Within ωB97M-V//ωB97X-D3(BJ), gaseous In(NMe2)2⁺ (cation of: bis(dimethylamido)indium) (remark: a ground state's spin is unsure) is found to have a ground-state multiplicity of 1.
gaseous RhBr(CO)3 (name: bromotricarbonylrhodium) was studied in ωB97M-V//ωB97X-D3(BJ), where its ground-state multiplicity equals 1.
gaseous RuO2I2 (name: diiododioxoruthenium) was studied in ωB97M-V//ωB97X-D3(BJ), where its ground-state multiplicity equals 1.
gaseous PtBr2 was studied in ωB97M-V//PBE0-D3(BJ) (remark: spin-orbit coupling is treated only roughly), where its spin multiplicity of the ground state equals 3.
Within ωB97M-V//ωB97X-D3(BJ), gaseous SnMe3⁺ (cation of: trimethyltin) is found to have a ground-state multiplicity of 1.
gaseous Ir(PH3)⁻ (anion of: (phosphine)iridium) was studied in ωB97M-V//ωB97X-D3(BJ) (remark: a ground state's spin is unsure), where its ground-state multiplicity equals 3.
gaseous Si(NH2)(NMe2)2⁺ (cation of: amidobis(dimethylamido)silicon) was studied in ωB97M-V//ωB97X-D3(BJ), where its ground-state multiplicity equals 1.
Within ωB97M-V//ωB97X-D3(BJ), gaseous GaCl(NH2)⁺ (cation of: amidochlorogallium) is found to have a ground-state multiplicity of 1.
Within ωB97M-V//ωB97X-D3(BJ), gaseous W(SiH3O)2Cl2 is found to have a ground-state multiplicity of 3.
Within ωB97M-V//ωB97X-D3(BJ), gaseous GaHCl⁻ (anion of: chlorohydridogallium) is found to have a ground-state multiplicity of 1.
gaseous OsF6 (name: osmium hexafluoride) was studied in ωB97M-V//ωB97X-D3(BJ), where its ground-state multiplicity equals 3.
Within ωB97M-V//ωB97X-D3(BJ), gaseous SnH2(OMe)⁻ (anion of: dihydrido(methoxo)tin) is found to have a ground-state multiplicity of 1.